With DFT-r2SCAN, we obtain for Bi2AuRh2Cs2 (I4/mmm, No. 139) a r.m.s. velocity on the Fermi surface of 5.51 10⁵ m/s and an intermediate plasma frequency ωp normalized to the smallest ωp of 2.0.
With DFT-r2SCAN, we obtain for AlGaRu (I4mm, No. 107) a r.m.s. velocity on the Fermi surface of 2.58 10⁵ m/s.
With DFT-r2SCAN, we obtain for LuCoSi (Pnma) a r.m.s. velocity on the Fermi surface of 2.62 10⁵ m/s.
Calculations on Al4W (Cm, No. 8) with DFT-r2SCAN yield a r.m.s. velocity on the Fermi surface of 3.03 10⁵ m/s.
With DFT-r2SCAN, we obtain for Pd2FeSn (Fm-3m) a r.m.s. velocity on the Fermi surface of 6.48 10⁵ m/s and a majority-spin plasma frequency squared minus minority-spin plasma frequency squared of 25.3 eV².
Calculations on Sn3Th5 (P63/mcm, No. 193) with DFT-r2SCAN yield a r.m.s. velocity on the Fermi surface of 3.80 10⁵ m/s.
With DFT-r2SCAN, we obtain for Ca3GeN (Pm-3m, No. 221) a r.m.s. velocity on the Fermi surface of 3.50 10⁵ m/s.
With DFT-r2SCAN, we obtain for L21 Ni2MgSb a r.m.s. velocity on the Fermi surface of 6.81 10⁵ m/s.
With DFT-r2SCAN, we obtain for Fe5Th (P6/mmm, No. 191) a r.m.s. velocity on the Fermi surface of 3.74 10⁵ m/s and a majority-spin plasma frequency squared minus minority-spin plasma frequency squared of 1.7 eV².
Calculations on Pd3Sr2P3 (Immm, No. 71) with DFT-r2SCAN yield a r.m.s. velocity on the Fermi surface of 5.24 10⁵ m/s.
With DFT-r2SCAN, we obtain for PdCuAl2 (Fm-3m) a r.m.s. velocity on the Fermi surface of 12.33 10⁵ m/s.
With DFT-r2SCAN, we obtain for RuP3 (Pnma, No. 62) a r.m.s. velocity on the Fermi surface of 2.43 10⁵ m/s.
With DFT-r2SCAN, we obtain for NaRe2O6 (Fm-3m) a r.m.s. velocity on the Fermi surface of 7.97 10⁵ m/s.
With DFT-r2SCAN, we obtain for LiMnTe2 (P3m1) a r.m.s. velocity on the Fermi surface of 4.30 10⁵ m/s and a majority-spin plasma frequency squared minus minority-spin plasma frequency squared of 6.3 eV².
Calculations on Ta5Ge3 (I4/mcm, No. 140) with DFT-r2SCAN yield a r.m.s. velocity on the Fermi surface of 5.23 10⁵ m/s.
Calculations on GaNiMnGe2 (P4/nmm, No. 129) with DFT-r2SCAN yield a r.m.s. velocity on the Fermi surface of 5.14 10⁵ m/s.
With DFT-r2SCAN, we obtain for Bi5Ni3S2 (P-3m1, No. 164) a r.m.s. velocity on the Fermi surface of 5.07 10⁵ m/s and an intermediate plasma frequency ωp normalized to the smallest ωp of 2.0.
With DFT-r2SCAN, we obtain for Al8W2Ta (C2/m, No. 12) a r.m.s. velocity on the Fermi surface of 2.28 10⁵ m/s.
Calculations on CoMgGe (P4/nmm, No. 129) with DFT-r2SCAN yield a r.m.s. velocity on the Fermi surface of 5.46 10⁵ m/s.
Calculations on IrScSi (Pnma, No. 62) with DFT-r2SCAN yield a r.m.s. velocity on the Fermi surface of 2.93 10⁵ m/s.
Calculations on MoRh2B2 (P31) with DFT-r2SCAN yield a r.m.s. velocity on the Fermi surface of 1.35 10⁵ m/s.
Calculations on Sc3CaO4 (Pm-3m, No. 221) with DFT-r2SCAN yield a r.m.s. velocity on the Fermi surface of 7.03 10⁵ m/s.
With DFT-r2SCAN, we obtain for ZnIr4B3 (Pmmm, No. 47) a r.m.s. velocity on the Fermi surface of 6.78 10⁵ m/s.
Calculations on CuSrPH (P4/nmm, No. 129) with DFT-r2SCAN yield a r.m.s. velocity on the Fermi surface of 4.78 10⁵ m/s and an intermediate plasma frequency ωp normalized to the smallest ωp of 4.0.
With DFT-r2SCAN, we obtain for Fe2GaAl (I4/mmm) a r.m.s. velocity on the Fermi surface of 4.65 10⁵ m/s.
With DFT-r2SCAN, we obtain for Ir2TaB2 (Cc, No. 9) a r.m.s. velocity on the Fermi surface of 2.72 10⁵ m/s.
Calculations on YLuB4 (P6/mmm, No. 191) with DFT-r2SCAN yield a r.m.s. velocity on the Fermi surface of 6.81 10⁵ m/s.
With DFT-r2SCAN, we obtain for RuYSi (P4/nmm, No. 129) a r.m.s. velocity on the Fermi surface of 3.86 10⁵ m/s and an intermediate plasma frequency ωp normalized to the smallest ωp of 1.0.
Calculations on Sr3Ba2Ge3 (I4cm, No. 108) with DFT-r2SCAN yield a r.m.s. velocity on the Fermi surface of 2.34 10⁵ m/s.
With DFT-r2SCAN, we obtain for zinc-blende silver(II) oxide a r.m.s. velocity on the Fermi surface of 3.46 10⁵ m/s.
Calculations on Ti4CuN3 (P63/mmc, No. 194) with DFT-r2SCAN yield a r.m.s. velocity on the Fermi surface of 3.55 10⁵ m/s.
Calculations on Os2BeSi (P4/mmm) with DFT-r2SCAN yield a r.m.s. velocity on the Fermi surface of 8.30 10⁵ m/s.